{"formula": "Ga1 Mg1 Pd2", "sg": "Fm-3m", "case": "neutral Pd-on-Mg antisite (Pd_{Mg}), 32-atom supercell", "xc": "r2SCAN meta-GGA", "density of states within about 0.4 eV of the Fermi level [states/eV per atom]": 0.383}
{"formula": "Co1 Cu8 Fe1 Pt6", "sg": "P-1", "xc": "PET-OMat-S (machine-learned potential)", "bulk modulus [GPa]": 180}